Computed values

We ran HSE06+D3 on PtS$_8$TiZr$_2$ (space group P2/m) and found that its calculated E$_g$ is 1.34 eV.
We ran PBEsol+DMFT on FeGe$_2$Mn (space group Cmmm) and found that its largest long-lived d-shell local moment in the paramagnetic state is 0.665 Bohr magnetons, its maximum instantaneous local moment of a d shell is 2.018 Bohr magnetons and its quasi-particle mass in units of the bare band mass is 1.599.
We ran PET-OMat-S (machine-learned potential) on Hf$_5$Si$_2$Sn (space group I4/mcm) and found that its wavenumber of the lowest-lying optical phonon at the Brillouin zone centre (negative if imaginary) is 69.32 1/cm.
We ran PBEsol+SOC on CoCuRuTi (space group Pmmm) and found that its D(E) averaged from about 0.2 eV below to about 0.2 eV above E$_F$ is 0.855 states/eV per atom, its largest on-site spin moment is 1.054 Bohr magnetons and its largest single-atom μ$_{orb}$ (magnitude) is 0.077 Bohr magnetons.
We ran HSE06 on OS$_3$Sc$_2$Sr (space group Cmc2$_1$) (+0.75% biaxial strain parallel to (001)) and found that its cell parameter a is 3.660 angstrom, its lattice constant b is 11.84 angstrom, its unit cell dimension c is 12.78 angstrom, its D$_{calc}$ is 3.474 g/cm³, its avg. NN distance r$_{NN}$ is 2.403 angstrom and its smallest first-neighbour distance of strontium is 2.880 angstrom.
When Hf$_2$SSe$_7$V$_2$ (space group P3m1) is calculated with rev-vdW-DF2 (remark: doubtful: the cell isn't fully relaxed), the formation energy from the elements is -0.91 eV/atom.
We ran PBEsol on IrSc$_2$Zn (space group Fm$\bar{3}$m) (remark: without LO-TO splitting) and found that its highest phonon wavenumber at q = 0 (without LO–TO splitting) is 258 1/cm.
When Pt$_2$Se$_3$TaTe$_3$ (space group P3m1) is calculated with MACE-MPA-0 (machine-learned potential) (remark: doubtful: it includes the strain energy of another functional's geometry), the formation energy from the elements is -0.40 eV/atom.
When AsC$_2$SeZr$_4$ (space group P$\bar{6}$m2) (at the lattice parameters of Ti$_4$C$_2$AsSe) is calculated with r2SCAN, the calculated E$_g$ is 0.00 eV.
We ran r2SCAN on CoIrZr (space group Imma) (-0.5% biaxial strain parallel to (010)) and found that its cell parameter a is 4.887 angstrom, its lattice constant b is 5.252 angstrom, its unit cell dimension c is 7.016 angstrom, its D$_{calc}$ is 12.63 g/cm³, its avg. NN distance r$_{NN}$ is 2.605 angstrom and its smallest first-neighbour distance of cobalt is 2.443 angstrom.
When CsI$_6$MnSc (space group P312) is calculated with PET-OMat-S (machine-learned potential), the bulk elastic modulus is 10 GPa.
When Al$_2$Ru (space group I4/mmm) (uniaxial strain ∥ [001]: +1%, transverse dimensions constant) is calculated with MACE-MPA-0 (machine-learned potential), the E(ε) − E(0) is 1.345 meV atom⁻¹ and the uniaxial normal stress (compression negative) is 3.079 GPa.
When AgC$_5$N$_6$H$_3$ (space group P2$_1$/c) is calculated with DD-r2SCANH, the calculated E$_g$ is 3.93 eV.
When LiLuF4 (space group I41/a) (started as I41/a) is calculated with PBEsol, the cell parameter a is 5.123 angstrom, the unit cell dimension c is 10.50 angstrom, the D$_{calc}$ is 6.218 g/cm³, the avg. NN distance r$_{NN}$ is 1.941 angstrom and the closest interatomic contact involving lutetium is 2.205 angstrom. Experimentally, it has a = 5.123, c = 10.52 Å (single crystal) and a density of 6.186 g/cm³ (scheelite, 300 K).
When GeSe$_2$Sr (space group Pmc2$_1$) is calculated with r2SCAN, the D$_{calc}$ is 5.002 g/cm³, the avg. NN distance r$_{NN}$ is 2.647 angstrom, the cell parameter a is 4.224 angstrom, the lattice constant b is 4.321 angstrom, the unit cell dimension c is 11.57 angstrom and the mean Ge-site bond distance (CN = 6) is 3.018 angstrom.
We ran MACE-MPA-0+D3(BJ) (machine-learned potential) on BiGaO3 (space group P4mm) and found that its mean atomic volume is 13.2 Å³ per atom.
We ran HSE06 on La2Co4SiGeN2 (space group Amm2) (spins ferromagnetic) and found that its magnetization M is 0.62 μB per atom.
We ran r2SCAN on AgIn3As2S2 (space group P-4m2) and found that its mean atomic volume is 26.5 Å³ per atom.
We ran HSE12 on PSc$_2$Se (space group Pmmn) (+1.5% biaxial strain parallel to (001)) and found that its mean atomic volume is 19.8 Å³ per atom.
When AsBi$_2$NNi$_6$ (space group Fm$\bar{3}$m) is calculated with r2SCAN, the mean atomic volume is 14.6 Å³ per atom.
When AlBa$_2$GaH$_2$Sn$_2$ (space group P3m1) is calculated with r2SCAN, the hole eff. mass (directional harmonic avg.) is 0.135 mₑ.
We ran r2SCAN on C$_2$GeHf$_3$ (space group P6$_3$/mmc) and found that its mean atomic volume is 14.7 Å³ per atom.
When ordered Sn$_{0.75}$Si$_{0.25}$ (space group I$\bar{4}$2d) is calculated with SevenNet-0 (machine-learned potential), the mean atomic volume is 25.9 Å³ per atom.
When KHgN₃O₆ (space group R3) is calculated with LDA (remark: doubtful: it includes the strain energy of another functional's geometry), the formation energy from the elements is -0.90 eV/atom.